| Formula | Space group | Case | Functional | Remark | Result |
|---|---|---|---|---|---|
| Ga<sub>2</sub>In<sub>2</sub>IrSr(001) surface | Pmma, #51 | t<sub>film</sub> = 21.8 Å | DFT (r2SCAN) | - | surface formation energy 0.8 J m⁻² |
| Y$_2$LuAlO$_6$ | R$\bar{3}$, rhombohedral | neutral vacant oxygen site (Va$_{O}$), 30-site supercell | ωB97X | doubtful | calculated widest gap in the density of states around E<sub>F</sub> 6.605 eV |